Computed values

Calculations on C13H12Cl2N4OPb (space group P-1) with r2SCAN+rVV10 yield an average Bader volume of Pb of 23.0 Å^3, an average Bader volume of C of 9.3 Å^3, an average Bader volume of O of 16.1 Å^3, an average Bader volume of N of 13.2 Å^3, an average Bader volume of H of 6.1 Å^3 and an average Bader volume of Cl of 34.5 Å^3. Calculations on BaCa3Ni2 (space group C2/m) with r2SCAN+rVV10 yield an average Bader volume of Ba of 36.3 Å^3, an average Bader volume of Ca of 28.1 Å^3 and an average Bader volume of Ni of 34.4 Å^3. With r²SCAN, we obtain for Ti6CrFe5 (space group Immm) an average Bader volume of Ti of 10.3 Å^3, an average Bader volume of Cr of 15.8 Å^3 and an average Bader volume of Fe of 17.2 Å^3. With r²SCAN, we obtain for Mo2O3(PO4)2 (space group P21/m) an average Bader volume of Mo of 8.7 Å^3, an average Bader volume of P of 2.7 Å^3 and an average Bader volume of O of 15.6 Å^3. With r²SCAN, we obtain for Pt5Ge (space group C2/m) an average Bader volume of Pt of 16.3 Å^3 and an average Bader volume of Ge of 10.7 Å^3. With r²SCAN, we obtain for TiCuSi (space group P-62m) an average Bader volume of Ti of 10.5 Å^3, an average Bader volume of Cu of 13.2 Å^3 and an average Bader volume of Si of 17.3 Å^3. Calculations on Sr2Pt3AgAs4 (space group P-4m2) with r²SCAN yield an average Bader volume of Sr of 18.1 Å^3, an average Bader volume of Pt of 23.3 Å^3, an average Bader volume of Ag of 19.0 Å^3 and an average Bader volume of As of 19.8 Å^3. Calculations on USe2Cl2 (space group C2/m) with r2SCAN+rVV10 yield an average Bader volume of U of 19.0 Å^3, an average Bader volume of Se of 30.9 Å^3 and an average Bader volume of Cl of 29.1 Å^3. With r²SCAN, we obtain for Mg5CuIn4 (space group P4/mmm) an average Bader volume of Mg of 7.6 Å^3, an average Bader volume of Cu of 28.7 Å^3 and an average Bader volume of In of 36.3 Å^3. With r²SCAN, we obtain for MgPt3Zn2 (space group P4/mmm) an average Bader volume of Mg of 5.2 Å^3, an average Bader volume of Pt of 20.7 Å^3 and an average Bader volume of Zn of 10.1 Å^3. With r²SCAN, we obtain for Sr3PtAu3 (space group C2/m) an average Bader volume of Sr of 20.1 Å^3, an average Bader volume of Pt of 29.8 Å^3 and an average Bader volume of Au of 34.2 Å^3. With r²SCAN, we obtain for CsFeScS3 (space group Cmcm) an average Bader volume of Cs of 36.5 Å^3, an average Bader volume of Fe of 12.1 Å^3, an average Bader volume of Sc of 10.2 Å^3 and an average Bader volume of S of 30.3 Å^3. Calculations on Ti4W2Ga3C3 (space group C2/c) with r²SCAN yield an average Bader volume of Ti of 9.4 Å^3, an average Bader volume of W of 15.3 Å^3, an average Bader volume of Ga of 19.1 Å^3 and an average Bader volume of C of 11.2 Å^3. With r²SCAN, we obtain for Mg3Rh4Al (space group P4/mmm) an average Bader volume of Mg of 5.1 Å^3, an average Bader volume of Rh of 23.5 Å^3 and an average Bader volume of Al of 5.5 Å^3. Calculations on La6IrGe2 (space group P-62m) with r²SCAN yield an average Bader volume of La of 26.1 Å^3, an average Bader volume of Ir of 34.2 Å^3 and an average Bader volume of Ge of 34.0 Å^3. With r²SCAN, we obtain for Ti2Ni9Sb (space group P4/mmm) an average Bader volume of Ti of 8.9 Å^3, an average Bader volume of Ni of 12.0 Å^3 and an average Bader volume of Sb of 16.1 Å^3.